Simulation summary

- LaAl4Si3 (space group P-3): DFT (PBEsol) density 3.33 g/cm³, states at Fermi level 0.26 per eV per atom
- Y$_2$HfSi (space group #8): r2SCAN meta-GGA density 6.37 g/cm³, energy above competing phases 78 meV/atom, cohesive energy 5.30 eV/atom, states at Fermi level 0.69 per eV per atom
- Cs$_2$BiH (space group #107): r2SCAN meta-GGA density 3.91 g/cm³, energy above competing phases 10 meV/atom, cohesive energy 1.88 eV/atom
- InMoO$_6$ (space group #2): r2SCAN+rVV10 density 4.36 g/cm³, energy above competing phases 52 meV/atom, cohesive energy 4.82 eV/atom
- ZrRh$_4$In$_3$ (space group #139): r2SCAN meta-GGA density 10.54 g/cm³, energy above competing phases -2 meV/atom, cohesive energy 5.02 eV/atom, states at Fermi level 0.41 per eV per atom
- BiB$_2$Se$_6$ (space group #2): r2SCAN+rVV10 density 4.90 g/cm³, energy above competing phases 23 meV/atom, cohesive energy 3.70 eV/atom
- half-Heusler ScPdBi: r2SCAN meta-GGA density 8.84 g/cm³, energy above competing phases -143 meV/atom, cohesive energy 4.38 eV/atom
- Sr$_2$Y$_2$O$_5$ (space group #164): r2SCAN meta-GGA density 4.82 g/cm³, energy above competing phases 157 meV/atom, cohesive energy 6.22 eV/atom
- CuPtSe2 (space group P2/m): r2SCAN+rVV10 density 9.32 g/cm³, energy above competing phases 46 meV/atom, cohesive energy 4.21 eV/atom, states at Fermi level 0.19 per eV per atom
- LuCuO$_3$ (space group #185): r2SCAN+U density 8.14 g/cm³, energy above competing phases 80 meV/atom, states at Fermi level 0.10 per eV per atom
- Sr$_4$CuO$_5$ (space group #10): r2SCAN meta-GGA density 5.24 g/cm³, energy above competing phases 74 meV/atom, cohesive energy 5.03 eV/atom
- Ta (space group #191): r2SCAN meta-GGA density 16.11 g/cm³, cohesive energy 7.84 eV/atom, states at Fermi level 0.841 per eV per atom; vs experimental value: Ta (Im-3m): density = 16.67 g/cm³ (293 K, X-ray), cohesive energy = 8.1 eV per atom (0 K)
- Ba$_5$Zr$_2$P$_3$ (space group #14): r2SCAN meta-GGA density 3.90 g/cm³, energy above competing phases 58 meV/atom, cohesive energy 4.10 eV/atom, states at Fermi level 0.40 per eV per atom
- BiSc3F6 (space group Cmcm): r2SCAN+rVV10 density 4.14 g/cm³, cohesive energy 5.52 eV/atom, states at Fermi level 0.217 per eV per atom
- Al$_3$SbO$_6$ (space group #36): r2SCAN+rVV10 density 4.29 g/cm³, energy above competing phases 26 meV/atom, cohesive energy 5.98 eV/atom
- LaMg3As3 (space group P63mc): r2SCAN+rVV10 density 4.10 g/cm³, cohesive energy 3.76 eV/atom
- Zn$_2$S$_3$ (space group #4): r2SCAN+rVV10 density 3.74 g/cm³, energy above competing phases 32 meV/atom, cohesive energy 3.27 eV/atom
- HfSe (space group #62): r2SCAN+rVV10 density 10.92 g/cm³, energy above competing phases 106 meV/atom, cohesive energy 5.96 eV/atom, states at Fermi level 0.28 per eV per atom
- AgCd$_2$AlS$_4$ (space group #65): r2SCAN+rVV10 density 5.41 g/cm³, energy above competing phases 95 meV/atom, cohesive energy 3.48 eV/atom
- NiTaO$_4$ (space group #109): r2SCAN+U density 7.83 g/cm³, energy above competing phases 90 meV/atom
- TiMo$_3$B$_8$ (space group #187): r2SCAN meta-GGA density 6.44 g/cm³, energy above competing phases 29 meV/atom, cohesive energy 6.51 eV/atom, states at Fermi level 0.27 per eV per atom
- LaMoN$_3$ (space group #8): r2SCAN meta-GGA density 6.70 g/cm³, energy above competing phases 14 meV/atom, cohesive energy 5.87 eV/atom
- Mn$_2$ZrO$_6$ (space group #136): r2SCAN meta-GGA density 5.29 g/cm³, energy above competing phases 93 meV/atom, cohesive energy 5.74 eV/atom
- Ni$_2$ZrO$_4$ (space group #1): r2SCAN+U density 5.94 g/cm³, energy above competing phases 99 meV/atom
- MnFeSe$_2$I (space group #12): r2SCAN+rVV10 density 5.24 g/cm³, cohesive energy 3.62 eV/atom
- MgMo$_2$Se$_7$ (space group #4): r2SCAN+rVV10 density 5.46 g/cm³, energy above competing phases 53 meV/atom
- AgAl$_3$O$_5$ (space group #12): r2SCAN meta-GGA density 4.70 g/cm³, energy above competing phases 85 meV/atom, cohesive energy 5.82 eV/atom
- monoclinic KZn2Po2 (space group No. 12): r2SCAN meta-GGA density 5.34 g/cm³, energy above competing phases 94 meV/atom, cohesive energy 2.10 eV/atom
- Ag3RhHfO5 (space group Pc): r2SCAN+rVV10 density 8.24 g/cm³, energy above competing phases 62 meV/atom, cohesive energy 5.08 eV/atom
- Sn$_2$SiS$_4$ (space group #2), no spin: r2SCAN+rVV10 density 3.78 g/cm³, cohesive energy 4.04 eV/atom; vs experimental value: Sn2SiS4 (monoclinic, P21/c): density = 3.869 g/cm³ (X-ray density)
- Sr6Ge (space group Cmmm): r2SCAN meta-GGA density 2.75 g/cm³, cohesive energy 2.29 eV/atom, states at Fermi level 0.40 per eV per atom
- TiGe$_3$N$_5$ (space group #166): r2SCAN meta-GGA density 5.42 g/cm³, energy above competing phases 81 meV/atom, cohesive energy 4.96 eV/atom, states at Fermi level 0.08 per eV per atom